DFT results

Q: What does GGA-PBEsol give for ScAuGe (P63mc)?
A: The energy of formation is -0.8 eV/atom.

Task: estimate the PBE+D3(BJ) result for NaLi2F3 (Immm).
Answer: energy of formation -2.9 eV/atom